First-principles data

orthorhombic LiTc2Rh3 in Amm2, spin-unpolarized
functional: r2SCAN
average volume per atom: 13.6 Å^3/atom